Simulation summary

At the HSE level, an As dopant on a Hf site (As_Hf) in monoclinic HfO₂ in No. 14 (charge -2, spin 1/2, about C1 symmetry, nucleus: O with 1 As at 1.86 Å and 2 Hf at 2.02 to 2.16 Å, 1.86 Å from the atom with the most spin) (remark: this charge is never the stable one) shows a spin-up minus spin-down p occupation in the atom's PAW sphere of 0.034 electrons.